{"compound": "In-Zn-O in the amorphous phase (In:Zn at. ratio 1:2)", "system": "Zn atom (bonded to 4 O; 3.37 Å from the defect) at an O vacancy (charge +2; the missing O was bonded to 2 In and 2 Zn; nearest metals In at 2.2 Å, Zn at 2.3 Å, Zn at 2.4 Å, In at 2.6 Å and Zn at 3.4 Å)", "method": "LAK on r2SCAN geometries", "remark": "such values missed their lab check; a learned potential made the glass; includes a lasting rearrangement of the glass", "C_Q (e²qQ/h) of ⁶⁷Zn [MHz]": -15.4}